Q: What does r²SCAN give for YAu₅ [Cm]?
A: The optical dielectric constant (real part, 633 nm) is -1.1 and the imaginary relative permittivity (2nk) at 633 nm is 17.

Task: estimate the r²SCAN result for Tl₂CaIrO₆ [P2₁/c].
Answer: volume 13.2 Å^3/atom

Q: What does r²SCAN give for Sr₄ZnGa₃ [Imm2]?
A: The reflectance dip wavelength is 480 nm and the reflectance R(λ_dip) is 43 %.

Q: What does r²SCAN give for MnFe₆Ge₆ [Immm]?
A: The Mn local moment is 3.97 μ_B.

Task: estimate the r²SCAN+rVV10 result for C36H26Cl2N2O8 [P-1].
Answer: electron mass 11° off the a-axis 6.1 m₀ and m_e* at 12° from c 13 m₀

Q: What does r²SCAN give for Sc₂AgAl₂ [P4/mbm]?
A: The volume is 19.6 Å^3/atom.

Q: What does r²SCAN give for MgSn₃ [I4/mmm]?
A: The formation energy per atom is 0.10 eV per atom.

Q: What does r²SCAN give for Na₂UMo₂O₁₀ [P2₁2₁2₁]?
A: The avg. Bader vol. (Na) is 9.2 Å^3, the avg. Bader vol. (U) is 14.3 Å^3, the avg. Bader vol. (Mo) is 11.3 Å^3 and the avg. Bader vol. (O) is 18.3 Å^3.

Task: estimate the r²SCAN result for Mg₂VRh₃ [Cmmm].
Answer: bare plasma frequency ω_pl 2.38 eV, rms Fermi velocity ⟨v_F²⟩^(1/2) 3.37 ×10⁵ m/s, ρ·λ 33.0 ×10⁻¹⁶ Ω m², ħω_p,min 2.26 eV, largest principal plasma frequency 2.51 eV and resistivity × MFP along the best axis 30.0 ×10⁻¹⁶ Ω m²

Q: What does r²SCAN+rVV10 shifted to the HSE06 gap give for C₈H₁₀O₈ [P2₁/c]?
A: The lowest photon energy with direct absorption coefficient α_dir ≥ 1 μm⁻¹ is 3.05 eV, the theoretical absorption threshold measured from the band-gap energy is 0.08 eV, the lowest photon energy with direct absorption coefficient α_dir ≥ 10 μm⁻¹ is 3.05 eV, the direct contribution to the absorption coefficient at 589 nm is 0.00 per μm and the maximum theoretical PV efficiency for a 0.5-micrometer-thick absorber (direct absorption only) is 3.2 %.

Task: estimate the r²SCAN result for Ag₂Au₅Ge₂ [P1̄].
Answer: 4d-projected electron count per Ag site in the occupied bands 9.9, centroid of the occupied Ag 4d PDOS (E_F = 0) -4.71 eV, 5d-projected electron count per Au site in the occupied bands 9.7, centroid of the occupied Au 5d PDOS (E_F = 0) -4.76 eV, 4s-projected electron count per Ge site in the occupied bands 1.7 and centroid of the occupied Ge 4s PDOS (E_F = 0) -8.44 eV

Q: What does r²SCAN shifted to the HSE06 gap give for AgHgVO₄ [C2]?
A: The index of refraction at 589 nm along a principal axis tilted 3° from a is 2.23, the refractive index along the b axis at 589 nm is 2.26 and the n(589 nm) nearly ⊥ ab is 2.39.

Task: estimate the r²SCAN result for Fe₂CoNi₅ [Pbam].
Answer: Fe local moment 3.11 μ_B and Co local moment 1.83 μ_B

Task: estimate the r²SCAN+rVV10 result for C₃H₄N₈O₄ [P1̄].
Answer: distance to the convex hull 565 meV atom⁻¹, atomisation energy per atom 4.37 eV per atom and crystallographic density D_x 1.84 g/cm³

Task: estimate the r²SCAN+rVV10 result for Tl₃PmDy₂Se₆ [C2/m].
Answer: valence-band separation E_v1 − E_v2 1.02 eV

Q: What does r²SCAN give for LaCu₂Sn₂ [C2/m]?
A: The avg. Bader vol. (La) is 23.6 Å^3, the avg. Bader vol. (Cu) is 16.2 Å^3 and the avg. Bader vol. (Sn) is 26.0 Å^3.

Task: estimate the r²SCAN result for Rh₉Ir₂Pt [P4/mmm].
Answer: bare plasma frequency ω_pl 7.71 eV, rms Fermi velocity ⟨v_F²⟩^(1/2) 5.17 ×10⁵ m/s, ρ·λ 4.57 ×10⁻¹⁶ Ω m², ħω_p,min 6.98 eV, largest principal plasma frequency 8.05 eV and resistivity × MFP along the best axis 4.23 ×10⁻¹⁶ Ω m²

Task: estimate the r²SCAN result for Pd₆InAs [P4/mmm].
Answer: ⟨q_Bader⟩(Pd) -0.17 e, ⟨q_Bader⟩(In) 0.84 e and ⟨q_Bader⟩(As) 0.20 e

Q: What does r²SCAN+rVV10 give for Tl₂PdI₂Cl₄ [C2/m]?
A: The avg. Bader vol. (Tl) is 32.4 Å^3, the avg. Bader vol. (Pd) is 15.2 Å^3, the avg. Bader vol. (I) is 39.0 Å^3 and the avg. Bader vol. (Cl) is 27.0 Å^3.

Q: What does r²SCAN give for Zr₂WIn [P4/mmm]?
A: The electronic density of states N(E_F) with SO coupling is 0.55 per eV per atom.

Q: What does r²SCAN give for CaFeRuGe₂ [I4̄m2]?
A: The ratio of absorption cross-section to particle volume for a small sphere suspended in water at wavelengths of 400 to 700 nm is 14 μm²/μm³ and the ratio of absorption cross-section to particle volume for a small sphere suspended in water at wavelengths of 700 to 1350 nm is 5.5 μm²/μm³.

Task: estimate the r²SCAN+rVV10 result for Cs₂ZnPdCl₆ [I4/mmm].
Answer: valence-band separation E_v1 − E_v2 0.32 eV

Task: estimate the r²SCAN + spin-orbit coupling result for Cs₂AsBr₅ [I4mm].
Answer: SOC-induced valence-band spin splitting 7 meV, linear spin-splitting coefficient for holes 0.14 eV Å, spin splitting of the conduction band 0.00 meV and spin-splitting parameter α of the conduction band 0.12 eV Å

Q: What does r²SCAN give for La₆Ge₂Si [Immm]?
A: The Im ε_inter at ħω = 0.5 eV is 70, the Im ε_inter at ħω = 0.75 eV is 45, the Im ε_inter at ħω = 1 eV is 32, the Im ε_inter at ħω = 1.25 eV is 31, the Im ε_inter at ħω = 1.5 eV is 26 and the Im ε_inter at ħω = 2 eV is 23.